DFT results

[HSE] rutile SnO2, Zr_i diffusion, path: the lowest for long-range travel along one line, charge +4 (remark: not checked against measurements): migration energy barrier = 1.25 eV, volume of migration, defined as +∂E_m/∂p = 1.9 Å^3, rate of change of the diffusion barrier with equibiaxial tensile strain in the (001) plane = -145 meV/%, slope of the hopping barrier versus tensile strain for uniaxial loading along [100] = -30 meV/%
[optB86b-vdW on r²SCAN geometries] TaN (P-6m2), Sb migration by the vacancy mechanism, on Ta's site, paired with a vacancy of Ta (remark: not checked against measurements; activation energies built on it missed their lab check): barrier to migration parallel to the (001) plane = 3.75 eV, upper bound on the migration barrier for three-dimensional diffusion = 4.17 eV, peak energy of the highest impurity–vacancy exchange step, measured from the most strongly bound impurity–vacancy pair = 1.67 eV
[RPBE] diffusion of the pair of substitutional Al and a vacancy on Si sites in bulk fluorite NiSi2 (remark: not checked against measurements): activation energy for migration = 1.26 eV
[r²SCAN] cubic NiAl (Pm-3m, #221), vacancy-mediated migration of Sb, starting from an Sb_Ni–V_Ni pair, whose minimum-energy arrangement puts Sb on the Al sublattice (remark: not checked against measurements; an upper bound; activation energies built on it missed their lab check): activation energy for migration in three dimensions = 2.59 eV, peak energy of the highest impurity–vacancy exchange step, measured from the most strongly bound impurity–vacancy pair = 1.42 eV
[GGA-PBEsol] zincblende ZnS, N–vacancy pair moving on the S sublattice, path: the lowest for long-range travel, charge +1 (remark: not checked against measurements): migration energy barrier = 2.69 eV, volume of migration, defined as +∂E_m/∂p = -6.7 Å^3, minimum ∂E_m/∂ε_biax over orientations, (001) plane, tensile strain positive = -113 meV/%, rate of change of the diffusion barrier with equibiaxial tensile strain in the (001) plane, highest value over orientations = 177 meV/%, lower limit over orientations of the slope of hopping barrier versus tensile strain, uniaxial loading along [110] = -58 meV/%, upper limit over orientations of the slope of hopping barrier versus tensile strain, uniaxial loading along [110] = 108 meV/%